formula & space group & method & mean distance from the Y site to its 4 nearest neighbours [Å] \\
\hline
Al₄InN₁₂Sc₆Y & Cm, no. 8 & DFT (r2SCAN) & 2.196 \\